Computed values

Crystal  System  Theory  Shortest Sb–F bond length (central atom to ligand) [angstrom]  max. central atom-ligand distance d(Sb-F) [angstrom]  Minimum F-Sb-F angle [deg]  Maximum F-Sb-F angle [deg]
gaseous SbF5  name: antimony pentafluoride  ωB97X-D3(BJ)  1.850  1.860  90  180
gaseous SbF4  name: antimony tetrafluoride  ωB97X-D3(BJ)  1.863  1.925  95  163